First-principles data

[DFT (r2SCAN)] Hf5MnZn4 in P4/mmm, no. 123: absorptive part of the interband relative permittivity at 3 eV = 18, absorptive part of the interband relative permittivity at 5 eV = 9.1
[r²SCAN + spin-orbit coupling] BaCuAsS4 in I-4, no. 82: spin splitting of the valence band = 0.00 meV, spin splitting ΔCB = 0.00 meV
[r²SCAN+rVV10] CsErGeSe3 in P21/m, no. 11: energy separation between the two highest valence bands = 0.39 eV
[r²SCAN+rVV10] KAgMgS2 in P2/c: average Bader charge of K = 0.85 e, average Bader charge of Ag = 0.19 e, average Bader charge of Mg = 1.66 e, average Bader charge of S = -1.35 e